[HISS] InGaZnO4 (P2/m), vacant In site adjacent to a Si-for-Ga substitution, cation-ordered model, 6-fold O-coordinated In site, mean neighbour distance 2.19 Å, spin moment 2 μB at charge +2 and 1 μB at charge +1 (remark: the same atoms are lower as another defect): total mass-weighted distortion ΔQ (+2/+1) = 3.15 amu^½ Å, max. atomic displacement, +2/+1 = 0.21 Å
[hybrid DFT (HSE06)] hafnon (HfSiO4), Ni-for-Hf substitution, total magnetization (μB): 3 for q = +1, 2 for q = 0: total mass-weighted distortion ΔQ (+1/0) = 1.80 amu^½ Å, max. atomic displacement, +1/0 = 0.12 Å
[hybrid DFT (HSE06)] near-interfacial H_i defect in an a-Al2O3/a-Si3N4 stack, host a-Si3N4, depth from interface 2: 2.3 Å, bonded neighbors: 1 N at q = +1, 1 Si at q = -1 (remark: one site in one model; this method missed its lab check; includes rebonding): mass-weighted distortion ΔQ (+1/-1) = 12.0 amu^½ Å
[DD-r2SCAN] tetragonal SrTiO3 (I4/mcm), Ni on Ti's site, net spin 0 μB at charge 0 and 1 μB at charge -1 (remark: one charge is never the lowest (negative U); depends on the cell's size; may include a distortion of the host itself): total mass-weighted distortion ΔQ (0/-1) = 2.91 amu^½ Å, max. atomic displacement, 0/-1 = 0.20 Å
[DD-r2SCAN] monoclinic HfO2, oxygen divacancy, on O bonded to 3 Hf at 2.08 Å on average and O bonded to 3 Hf at 2.08 Å on average, magnetization 1 μB per cell at charge +3 and 0 μB per cell at charge +2 (remark: the pair isn't bound at some charges): total mass-weighted distortion ΔQ (+3/+2) = 3.51 amu^½ Å, max. atomic displacement, +3/+2 = 0.22 Å
[HISS] β-SiC, Cu-for-Si substitution, total magnetization (μB): 2 for q = +1, 3 for q = 0 (remark: the spin is unsure): total mass-weighted distortion ΔQ (+1/0) = 0.68 amu^½ Å, max. atomic displacement, +1/0 = 0.05 Å
[DD-r2SCAN] wurtzite AlN (P63mc), Pt on Al's site, net spin 3 μB at charge 0 and 2 μB at charge -1: total mass-weighted distortion ΔQ (0/-1) = 2.03 amu^½ Å, max. atomic displacement, 0/-1 = 0.16 Å
[DD-r2SCAN] 2H-WS2 (P63/mmc), interstitial H, net spin 1 μB at charge 0 and 0 μB at charge -1: total mass-weighted distortion ΔQ (0/-1) = 1.39 amu^½ Å, max. atomic displacement, 0/-1 = 0.20 Å
[hybrid DFT (HSE06)] monoclinic Ga2O3, Au-for-Ga substitution, Ga site with O coordination number 6 and average bond distance 2.00 Å, supercell moment 1 μB for charge -1, 0 μB for charge -2 (remark: it has rearranged away from the named sites): total mass-weighted distortion ΔQ (-1/-2) = 14.52 amu^½ Å, max. atomic displacement, -1/-2 = 0.99 Å
[DD-r2SCAN] α-quartz SiO2 (P3221), B on Si's site next to interstitial Cu, net spin 1 μB at charge -1 and 0 μB at charge -2, in a metastable form at charge -1 (remark: it has rearranged away from the named sites; one charge is never the lowest (negative U)): total mass-weighted distortion ΔQ (-1/-2) = 5.04 amu^½ Å, max. atomic displacement, -1/-2 = 0.39 Å
[DFT (r2SCAN)] wurtzite BeO (P63mc), vacancy of O, net spin 1 μB at charge -3 and 0 μB at charge -4, in a metastable form at charge -3 (remark: one charge is never the lowest (negative U); the same atoms are lower as another defect; an unsure charge correction): total mass-weighted distortion ΔQ (-3/-4) = 2.54 amu^½ Å, max. atomic displacement, -3/-4 = 0.71 Å
[hybrid DFT (HSE06)] V_As defect in the vicinity of the interface between HfO2 and the Ga-terminated (001) surface of GaAs, depth 1.8 Å into GaAs from interface 1 (top cation-terminated GaAs(001)/HfO2 interface), bonded to 4 Ga (remark: one site in one model; this method missed its lab check; includes rebonding): mass-weighted distortion ΔQ (+3/+1) = 15.3 amu^½ Å
[HISS] beta-Si3N4 (P63/m), C on Si's site next to a vacancy of N, on the N site with 3 Si neighbours at a mean 1.74 Å, net spin 1 μB at charge 0 and 0 μB at charge -1, in a metastable form at charge 0: total mass-weighted distortion ΔQ (0/-1) = 1.22 amu^½ Å, max. atomic displacement, 0/-1 = 0.25 Å
[hybrid DFT (HSE06)] Si, Fe interstitial defect adjacent to a substitutional C dopant, M_tot = 3 μ_B at q = +1, M_tot = 2 μ_B at q = 0, metastable state at q = +1 (remark: the pair isn't bound at some charges): total mass-weighted distortion ΔQ (+1/0) = 1.17 amu^½ Å, max. atomic displacement, +1/0 = 0.11 Å
[DFT (r2SCAN)] Ge, O interstitial defect adjacent to a substitutional Bi dopant, total magnetization (μB): 1 for q = 0, 0 for q = -1 (remark: one charge is never the lowest (negative U); the pair isn't bound at some charges): total mass-weighted distortion ΔQ (0/-1) = 4.67 amu^½ Å, max. atomic displacement, 0/-1 = 0.43 Å
[hybrid DFT (HSE06)] MgO, Ga-for-Mg substitution, total magnetization (μB): 0 for q = +1, 1 for q = 0 (remark: one charge is never the lowest (negative U)): total mass-weighted distortion ΔQ (+1/0) = 1.60 amu^½ Å, max. atomic displacement, +1/0 = 0.16 Å